DFT results

## ZnPbSn2S2Se2 [P2/m]
PET-OMAD-S (machine-learned potential) results
G_VRH: 20.91 GPa
Young's modulus (Voigt–Reuss–Hill average): 55.62 GPa
Γ-point frequency of the computational cell's topmost phonon branch: 238.9 cm^-1
Poisson's ratio (Hill): 0.330
longitudinal sound velocity vl (polycrystalline): 3.581 km s⁻¹
polycrystalline transverse sound velocity: 1.804 km s⁻¹

## CsRbK2Cd4As4 [C2/m], +2.4% uniaxial strain along [001]
r²SCAN results
strain energy per atom: 3.946 meV per atom
applied uniaxial stress (σ > 0 for tension): 1.649 GPa

## delafossite AgGaO2 [R-3m], -3% biaxial strain in the (0001) plane
PET-OMAD-S (machine-learned potential) results
strain energy per atom: 21.27 meV per atom
⟨σ∥⟩ (tension positive): -10.14 GPa

## V2Ru [I4/mmm]
PET-OMAD-S (machine-learned potential) results
G_VRH: 100.3 GPa
Young's modulus (Voigt–Reuss–Hill average): 263.0 GPa
elastic stiffness constant C11: 374.4 GPa
elastic stiffness constant C12: 163.9 GPa
elastic stiffness constant C13: 160.1 GPa
elastic stiffness constant C33: 363.9 GPa

## BaInBi [P3m1]
r²SCAN results
mass per unit volume: 6.713 g/cc
mean nearest-neighbour (NN) spacing: 3.225 Å
cell parameter a: 4.903 Å
cell parameter along the c axis: 5.478 Å
mean bond length between the Bi site and its 3 nearest neighbours: 3.085 Å

## BaNb2O6 [C2/m], -0.8% uniaxial strain along [001]
PBEsol results
strain energy per atom: 0.396 meV per atom
applied uniaxial stress (σ > 0 for tension): -1.034 GPa

## SiC [C2/m], -1.2% uniaxial strain along [100]
HSE06 results
calculated E_gap: 0.9 eV
observed: unstrained SiC (3C): band gap 2.3 eV (indirect; same value listed for 0 K and room temperature)

## GaAl4PAs4 [Imm2], at 6 GPa
PBE0 results
calculated direct gap Eg,dir: 2.775 eV